Simulation summary

Formula & Space group & System & Theory & Remark & Energy of formation [eV] \\
\hline
BaFeP & No. 129 & neutral vacant iron site, 24-atom cell, from the pure elements & GGA-PBEsol & - & 1.9 \\
Hf3Ti3Ge2Si & No. 157 & neutral vacant titanium site, 27-atom cell, from the pure elements & GGA-PBEsol & - & 3.2 \\
MoMnCo2 & P4/mmm & neutral Mo vacancy, 32-atom cell, from the pure elements & GGA-PBEsol & - & 3.0 \\
Sc3P2Bi & P63/mmc & neutral Sc-on-Bi antisite, 36-atom cell, from the pure elements & r²SCAN & - & 2.6 \\
Cd2Zn5S6Se & No. 160 & neutral selenium-on-zinc antisite defect (site 1 of 5), 42-atom cell, from the pure elements & PET-OMat-S+D3(BJ) (machine-learned potential) & - & 3.3 \\
A-site-ordered perovskite LuFe4Cu3O12 & - & neutral vacant iron site, 40-atom cell, from the pure elements & SOGGA & doubtful: it includes the strain energy of another functional's geometry & 3.7 \\
La2Ni3IrSn4 & No. 115 & neutral vacant lanthanum site, 30-atom cell, from the pure elements & GGA-PBEsol & - & 4.2 \\
BaYMn4P4 & No. 123 & neutral barium-on-yttrium antisite defect, 40-atom cell, from the pure elements & HSE & doubtful: it includes the strain energy of another functional's geometry & 3.8 \\
NbTe5 & No. 63 & neutral niobium self-interstitial, 36-atom cell, Nb-rich & r2SCAN+rVV10 & doubtful: it includes the strain energy of another functional's geometry & -0.2 \\
CdSnO2 & No. 1 & neutral vacant tin site (site 1 of 3), 24-atom cell, from the pure elements & DFT-LDA & doubtful: it includes the strain energy of another functional's geometry & 5.8 \\
Ca2MgNi2 & P4/mbm & neutral Mg vacancy, 30-atom cell, from the pure elements & GGA-PBEsol & - & 1.3 \\
Mo4Al3 & I4/mmm & neutral Mo vacancy (next to 5 Al and 9 Mo), 35-atom cell, Al-rich & AM05 & doubtful: it includes the strain energy of another functional's geometry & 2.0 \\
CaPt2ZnSi & No. 129 & neutral vacant platinum site (5-fold site), 30-atom cell, from the pure elements & GAM & doubtful: it includes the strain energy of another functional's geometry & 1.9 \\
Mg2GeO4 & No. 70 & neutral vacant magnesium site, 28-atom cell, from the pure elements & vdW-DF-cx & doubtful: it includes the strain energy of another functional's geometry & 8.9 \\
ZrNi4Cu & F-43m & neutral Cu-on-Zr antisite, 24-atom cell, from the pure elements & GGA-PBEsol & - & 4.0 \\
TaVW4Mo2 & P-4m2 & neutral W vacancy (site 3 of 3), 32-atom cell, from the pure elements & DFT-LDA & doubtful: it includes the strain energy of another functional's geometry & 4.4 \\
Hf4SiN3 & No. 194 & neutral silicon self-interstitial, 48-atom cell, from the pure elements & r²SCAN & doubtful & 1.1 \\
AgInS2 & No. 160 & neutral vacant indium site, 28-atom cell, from the pure elements & r²SCAN & - & 4.3 \\
Mg2Zr4CN & No. 164 & neutral magnesium self-interstitial, 32-atom cell, from the pure elements & TM & doubtful: it includes the strain energy of another functional's geometry & 1.1 \\
CdInGaSe2Te2 & No. 5 & neutral vacant tellurium site, 35-atom cell, from the pure elements & r2SCAN+D4 & - & 2.2 \\
Ca2InBiN & No. 123 & neutral vacant nitrogen site, 30-atom cell, from the pure elements & r²SCAN & - & 0.2 \\
ZrCu4Zn & No. 216 & neutral copper-on-zirconium antisite defect, 24-atom cell, from the pure elements & PET-OMat-S (machine-learned potential) & - & 1.6 \\
BaNi4Au8 & No. 139 & neutral boron interstitial, 26-atom cell, from the pure elements & GGA-PBEsol & doubtful: it relaxed to a cell whose proportions differ from the given one's by over 8% & 0.9 \\
LaHfP2 & R-3m & neutral P interstitial, 28-atom cell, from the pure elements & GGA-PBEsol & - & 2.5 \\